First-principles data

When Cu6PbSn (space group Pmm2) is calculated with r²SCAN, the shear modulus is 37 GPa and the Young's modulus is 100 GPa.